{"formula": "monoclinic TiVO3", "sg": "C2/m, no. 12", "xc": "r²SCAN+U", "calculated Kane energy at the minimum direct band gap [eV]": 0.11, "calculated absorption onset offset E_onset − E_g [eV]": 0.03, "double refraction for 589 nm light": 1.412, "real part of the complex refractive index at 589 nm": 1.78}
{"formula": "trigonal GaGeSe", "sg": "P-3m1, no. 164", "xc": "r²SCAN+D4", "calculated Kane energy at the minimum direct band gap [eV]": 0.54}
{"formula": "tetragonal NaAgF4", "sg": "I4/mcm, no. 140", "case": "gap: G0W0, wavelength: 193, thickness: 500", "xc": "DFT (r2SCAN)", "calculated Kane energy at the minimum direct band gap [eV]": 0.00}
{"formula": "orthorhombic Bi2MoO6", "sg": "Pca21, no. 29", "xc": "DFT (r2SCAN)", "calculated Kane energy at the minimum direct band gap [eV]": 0.02}
{"formula": "hexagonal Mg3Al4C4S", "sg": "P63/mmc, no. 194", "case": "gap: HSE06, wavelength: 633, thickness: 500", "xc": "DFT (r2SCAN)", "calculated Kane energy at the minimum direct band gap [eV]": 0.00}
{"formula": "trigonal Mg2ScAsSe2", "sg": "P3m1, no. 156", "xc": "DFT (r2SCAN)", "calculated Kane energy at the minimum direct band gap [eV]": 1.80}
{"formula": "Ga5As5H5I2BrCl2", "sg": "Pmn21", "xc": "DFT (r2SCAN)", "calculated Kane energy at the minimum direct band gap [eV]": 0.32}
{"formula": "trigonal LiCa3Mg5P5S", "sg": "P3m1, no. 156", "xc": "DFT (r2SCAN)", "calculated Kane energy at the minimum direct band gap [eV]": 0.06}
{"formula": "monoclinic Pb4Zr3TiO12", "sg": "Pm, no. 6", "case": "gap: HSE06, wavelength: 589, thickness: 500", "xc": "DFT (r2SCAN)", "calculated Kane energy at the minimum direct band gap [eV]": 3.38}
{"formula": "LiMgAuAl2O5", "sg": "P21/m", "xc": "DFT (r2SCAN)", "calculated Kane energy at the minimum direct band gap [eV]": 0.04}
{"formula": "γ′-GaSe", "sg": "R-3m, no. 166", "xc": "DFT (r2SCAN)", "calculated Kane energy at the minimum direct band gap [eV]": 2.93}
{"formula": "monoclinic Bi8SiF6", "sg": "C2/c, no. 15", "case": "gap: HSE06, wavelength: 193, thickness: 500", "xc": "DFT (r2SCAN)", "calculated Kane energy at the minimum direct band gap [eV]": 0.04}
{"formula": "monoclinic ordered InSe0.25S0.75", "sg": "Cc, no. 9", "case": "gap: HSE06, wavelength: 633, thickness: 500", "xc": "DFT (r2SCAN)", "calculated Kane energy at the minimum direct band gap [eV]": 3.92}
{"formula": "monoclinic ordered In0.5Al1.5Te3", "sg": "Pm, no. 6", "case": "gap: HSE06, wavelength: 589, thickness: 500", "xc": "DFT (r2SCAN)", "calculated Kane energy at the minimum direct band gap [eV]": 0.07}
{"formula": "orthorhombic KUS3", "sg": "Pnma, no. 62", "xc": "DFT (r2SCAN)", "calculated Kane energy at the minimum direct band gap [eV]": 0.69}
{"formula": "Zn9Ga4Te11", "sg": "Pm", "xc": "r²SCAN+rVV10", "calculated Kane energy at the minimum direct band gap [eV]": 0.46}
{"formula": "tetragonal SnMoO4", "sg": "I41/a, no. 88", "xc": "DFT (r2SCAN)", "calculated Kane energy at the minimum direct band gap [eV]": 2.18}
{"formula": "triclinic Zn5O8H8Br6", "sg": "P-1, no. 2", "xc": "r²SCAN+rVV10", "calculated Kane energy at the minimum direct band gap [eV]": 0.00}
{"formula": "trigonal MgAl2SnS5", "sg": "P-3m1, no. 164", "xc": "r²SCAN+rVV10", "calculated Kane energy at the minimum direct band gap [eV]": 0.67}
{"formula": "monoclinic AlWO4", "sg": "C2/m, no. 12", "xc": "DFT (r2SCAN)", "calculated Kane energy at the minimum direct band gap [eV]": 0.00}
{"formula": "monoclinic ordered GeSe0.5S0.5", "sg": "P21/m, no. 11", "xc": "r²SCAN+D4", "calculated Kane energy at the minimum direct band gap [eV]": 0.53}
{"formula": "rhombohedral CuBe4N3", "sg": "R-3m, no. 166", "case": "gap: HSE06, wavelength: 589, thickness: 500", "xc": "r²SCAN+rVV10", "calculated Kane energy at the minimum direct band gap [eV]": 3.47}
{"formula": "rhombohedral Ga4Ge3SiSe4", "sg": "R-3m, no. 166", "xc": "r²SCAN+D4", "calculated Kane energy at the minimum direct band gap [eV]": 2.87}
{"formula": "orthorhombic GdBiFe2O6", "sg": "Pmc21, no. 26", "case": "gap: HSE06, wavelength: 589, thickness: 500", "xc": "DFT (r2SCAN)", "calculated Kane energy at the minimum direct band gap [eV]": 0.08}